Calculated properties

As2Mn3O8 (P21/c, monoclinic) | r2SCAN+U | shear modulus G: 32 GPa | tensile modulus: 83 GPa
Ni3Sb (Pmmn), (100) surface, no spin | PBEsol | specific surface energy: 1.44 J m⁻²
berlinite (AlO4P) | the RPA on formation and cohesion (on r2SCAN's orbitals) | E_coh (RPA): 5.60 eV/atom | ACFDT-RPA formation energy: -2.87 eV/atom; vs observed: formation enthalpy = -1733.4 kJ/mol (berlinite, 298.15 K)
Fe3GaSi2 (P212121, orthorhombic) | r2SCAN | cell volume per atom: 11.6 Å³/atom
B2BiO6Sc (R-3, rhombohedral) | r2SCAN | energy cost of O2 loss: 4.53 eV per molecule | mass of O2 liberated in step 1 per unit mass of starting material: 2.6 %
HfS4Sr2 (100) (Pbca, orthorhombic) | r2SCAN+rVV10 | specific surface energy: 0.67 J m⁻²
Cd2PSb3Sn2 (C2, monoclinic) | r2SCAN+rVV10 | net magnetization: 0.00 μ_B/atom
GaLaNi (011) (P21/c, monoclinic), nonmagnetic calculation | r2SCAN | specific surface energy: 1.16 J m⁻²
Ag2K2Se4Sn (P2/c, monoclinic) | G0W0@r2SCAN | calculated difference between the direct and fundamental G0W0 band gaps without excitonic effects: 0.00 eV
Cs2V5O13 (I4mm) | r2SCAN+U | net magnetization: 0.00 μ_B/atom
Ga5MnV (Cmmm, orthorhombic) | r2SCAN | bulk elastic modulus: 109 GPa
NiH6C4O6 (P21/c, monoclinic) | r2SCAN+rVV10 | ΔEf: -0.85 eV/atom
MnOsZr (Imma, orthorhombic) | r2SCAN | cell volume per atom: 16.3 Å³/atom
SiBCNH3Cl5 (P21/m, monoclinic) | HSE06 | calculated band-gap energy: 6.38 eV
Ge3In4O12 (P-1, triclinic) | r2SCAN+rVV10 | net magnetization: 0.00 μ_B/atom
TeSe2 (C2) | diffusion Monte Carlo on cohesion (with LDA's fixed nodes, against r2SCAN+rVV10) | cohesive energy correction ΔE_coh from diffusion quantum Monte Carlo: -0.27 eV/atom
BaMn2O3 (Immm, orthorhombic) | HSE06 | B (HSE06): 111.5 GPa | elastic shear modulus μ at the HSE06 level: 51 GPa | Young's modulus E from the HSE06 hybrid functional: 132 GPa
F7KSc2 (Cmmm, orthorhombic) | diffusion Monte Carlo on cohesion (with LDA's fixed nodes) | E_coh (DMC): 5.55 eV/atom
Ca2MgO7Si2 (P-421m, tetragonal) | r2SCAN | net magnetization: 0.00 μ_B/atom
Mg2O4Ru (P4122, tetragonal) | r2SCAN+DMFT at 600 K | proportion of states on the magnetic ions at that gap's poorer edge: 0.00 %
Hf2TaGe2 (P4/mbm), (211) surface | r2SCAN | work function Φ: 4.10 eV
CaLaMgO6Ta (Pc, monoclinic) | HSE06 | calculated band-gap energy: 5.89 eV
Pt5Th3 (P-62m, hexagonal) | r2SCAN | cell volume per atom: 22.0 Å³/atom
InNaTe2 (Ibam, orthorhombic) | HSE06 | ΔEf: -0.71 eV/atom